Formula; Symmetry; Method; Result
RbTaBr₆; F-43m; r²SCAN+rVV10; "field gradient Vzz (Rb) 0.00 ×10²¹ V/m²; field gradient Vzz (Ta) 0.00 ×10²¹ V/m²; field gradient Vzz (Br) 19.5 ×10²¹ V/m²; field gradient's asymmetry (Br) 0.34; quadrupole coupling size (Br) 145 MHz; highest NQR line (Br) 74.0 MHz"
AlSnAsO₆; P-31c; r²SCAN; "field gradient Vzz (Al) 0.60 ×10²¹ V/m²; field gradient's asymmetry (Al) 0.00; quadrupole coupling size (Al) 2.11 MHz; highest NQR line (Al) 0.633 MHz; field gradient Vzz (Sn) -2.59 ×10²¹ V/m²; field gradient's asymmetry (Sn) 0.00"
Mg₆MnRh₅; Cmmm; r²SCAN; "field gradient Vzz (Mn) 2.29 ×10²¹ V/m²; field gradient's asymmetry (Mn) 0.38; quadrupole coupling size (Mn) 18.2 MHz; highest NQR line (Mn) 5.33 MHz"
Pt₉Cu₃B₅; P-62m; r²SCAN; "field gradient Vzz (Cu) -1.59 ×10²¹ V/m²; field gradient's asymmetry (Cu) 0.68; quadrupole coupling size (Cu) 8.45 MHz; highest NQR line (Cu) 4.54 MHz"